Computed values

At the PET-OMat-S+D3(BJ) (machine-learned potential) level, LiHgBr3 (space group C2/m) shows a lowest optical phonon at the zone centre (negative if imaginary) of 13.75 cm⁻¹.
At the optPBE-vdW level, ZrTa2C (space group Cmmm) (biaxially strained by -1% in the (001) plane) shows a lowest optical phonon at the zone centre (negative if imaginary) of 104.4 cm⁻¹.
At the r2SCAN level, AgCu5 (space group Pmmm) shows a volume of 12 Å³/atom.
According to HSE06, MgScPt (space group Cmcm) (biaxially strained by -1.5% in the (001) plane) has a density of states within about 0.2 eV of the Fermi level of 0.480 states/eV per atom, an energy relative to the unstrained cell of 4.483 meV/atom and a mean in-plane stress, positive in tension of -2.859 GPa.
At the HSE06 level, RbKPdBr4 (space group Pmmm) (at p = 1.5 GPa) shows a calculated smallest direct gap of 2.586 eV.
At the GW (G₀W₀@r2SCAN) level, CaSr2Sb2 (space group P-3m1) shows a calculated band gap of 1.2 eV.
Experiment gives unstrained Fe3Al (D03, Fm-3m) an ordered moment of 2.14 μB (for Fe, the other Fe site, not Fe1). According to SCAN, D03 Fe3Al (biaxially strained by +1% in the (001) plane) has a density of states within about 0.2 eV of the Fermi level of 0.685 states/eV per atom, a mean Fermi velocity of 3.711 10⁵ m/s, a spin polarisation near the Fermi level of -47.86 %, a largest spin moment on one atom of 2.505 μB, an energy relative to the unstrained cell of -8.810 meV/atom and a mean in-plane stress, positive in tension of -4.628 GPa.
According to rVV10, Mo3S2Se4 (space group P-3m1) has a lowest optical phonon at the zone centre (negative if imaginary) of 18.71 cm⁻¹.
At the HSE06 level, SrCuGa (space group P6_3/mmc) (remark: without LO-TO splitting) shows a highest zone-center phonon of 166 cm-1.
At the PBEsol level, NaAgTe (space group P4/nmm) shows an electron effective mass of 0.07 m_e.
According to PBEsol, HfPtGe (space group P63mc) has a bulk modulus of 158 GPa.
According to PBEsol, SrAu5Zn (space group I-4m2) has a volume of 19 Å³/atom.
According to CAM-B3LYP, Rb2LiSbCl6 (space group Fm-3m) (fixed Rb2LiAlCl6 cell) has a calculated smallest direct gap of 7.077 eV.
At the PBEsol level, Sc2GaAl3 (space group R-3m) shows a resistivity times mean free path, ρλ (in the basal plane) of 14.34 10⁻¹⁶ Ω m², a resistivity times mean free path, ρλ (along c) of 13.61 10⁻¹⁶ Ω m², a Poisson's ratio (Hill average) of 0.188, a longitudinal speed of sound in a polycrystal of 7.069 km/s, a transverse speed of sound in a polycrystal of 4.380 km/s and an elastic Debye temperature of 554.3 K.
According to MS1, AuAl (space group Pm-3m) has a volume of 16 Å³/atom.
According to PBEsol, CdZn3S2Se2 (space group P3m1) (remark: without LO-TO splitting) has a highest zone-center phonon of 331 cm-1.
According to r2SCAN, HfVB2 (space group Amm2) has a formation energy of -0.8 eV/atom.
According to r2SCAN+D3(BJ), RhAu (space group I4_1/amd) has a density of states within about 0.2 eV of the Fermi level of 0.712 states/eV per atom, a mean Fermi velocity of 4.411 10⁵ m/s, a spin polarisation near the Fermi level of -51.46 % and a largest spin moment on one atom of 1.032 μB.
According to RPA@r2SCAN, HfIrSn (space group F-43m) has a formation energy of -0.7 eV/atom.
According to PET-MAD-S 1.6 (machine-learned potential), In3AsSb2 (space group P-3m1) has a formation energy of -0.1 eV/atom.
According to PET-OMat-S (machine-learned potential), KLi2SbSe4 (space group I-42m) has a volume of 29 Å³/atom.
According to r2SCAN+D3(BJ)-ATM, TiZrSn2Bi2 (space group P4mm) has a formation energy of -0.3 eV/atom.
When RuP4 (P-1) is measured, the band gap is 0.64 eV (h, triclinic, powder, 400 to 550 K, thermal gap, twice the resistivity activation energy, resistivity vs temperature). According to HSE06, triclinic RuP4 has a calculated band gap of 1.9 eV.
At the r2SCAN level, MoN2 (space group P-6m2) (at p = 4 GPa) shows a lattice constant a of 2.896 Å, a lattice constant c of 3.873 Å, a density of 7.319 g/cm³, a mean distance to the nearest neighbour of 1.621 Å, a shortest distance from Mo to its first shell of neighbours of 2.082 Å and a longest distance from Mo to its first shell of neighbours of 2.082 Å.